Crystal	Space group	Case	Theory	Result
In3GaSe2S2	R3m	(0001) in-plane biaxial strain of +2%, no out-of-plane cell relaxation	rev-vdW-DF2	strain energy E_s 5.865 meV/atom; average in-plane stress (σ_xx + σ_yy)/2 (tensile > 0) 1.751 GPa
RbInO2	R-3m	uniaxial [0001] strain of +1.5%	SevenNet-0 (machine-learned potential)	strain energy E_s 1.476 meV/atom; applied uniaxial stress (σ > 0 for tension) 1.942 GPa